Simulation summary

crystal; system; method; remark; result
free-standing HfO2 slab (parent phase: polar orthorhombic Pca21, orientation: (010), cation layers: 8); polar axis c, bare; r2SCAN+rVV10; not checked against measurements; "average Bader charge per cation in cation layer 1 from each surface, both sides averaged 2.57 e; average Bader charge per cation in cation layer 2 from each surface, both sides averaged 2.65 e; average Bader charge per cation in cation layer 3 from each surface, both sides averaged 2.66 e; average Bader charge per cation in cation layer 4 from each surface, both sides averaged 2.66 e"
T-phase (P42/nmc) Hf0.5Zr0.5O2 (101) film with 5 layers of metal ions and vacuum on both sides; indexed on a 3.6 × 3.6 × 5.2 Å cell, Hf and Zr in alternate planes, with 4 H2O taken up on each face per 45 Å² cell; r2SCAN+rVV10; "not checked against measurements; it may have no barrier to the lower form; sensitive to the arrangement of H; only metastable"; "mean cation q_Bader (cation layer 1 from the higher-E_vac face) 2.68 e; mean cation q_Bader (cation layer 2 from the higher-E_vac face) 2.68 e; mean cation q_Bader (cation layer 3 from the higher-E_vac face) 2.68 e; mean cation q_Bader (cation layer 4 from the higher-E_vac face) 2.68 e; mean cation q_Bader (cation layer 5 from the higher-E_vac face) 2.68 e"
antipolar Pbca ZrO2 (100) slab in vacuum (6 cation layers); indexed on a 10.1 × 5.3 × 5.1 Å cell, with 1 H2O taken up on each face per 27 Å² cell; r2SCAN+rVV10; not checked against measurements; "average Bader charge per cation in cation layer 1 from each surface, both sides averaged 2.64 e; average Bader charge per cation in cation layer 2 from each surface, both sides averaged 2.67 e; average Bader charge per cation in cation layer 3 from each surface, both sides averaged 2.68 e"